First-principles data

compound  system  method  minimum bond length from adsorbed-species iodine to surface silicon [Å]  minimum bond length from adsorbed-species iodine to surface cobalt [Å]
atomic I adsorbed on Si-terminated CoSi2(111) precovered with 7.2 I per nm²  periodic surface cell of 1.12 square nanometres  rev-vdW-DF2  2.58  2.70